First-principles data

With rev-vdW-DF2, we obtain for Ru(cyclo[CCHCHCHCHCH])(chd) adsorbed on Ru(0001) precovered with 2.5 CN per nm² (1.59 nm² cell, chd: 1,3-cyclohexadiene) a shortest bond from adsorbate Ru to surface Ru of 2.64 Å, a shortest bond from adsorbate C to surface Ru of 2.18 Å, a longest Ru-C bond length within the adsorbate of 2.39 Å and a longest C-C bond length within the adsorbate of 1.54 Å.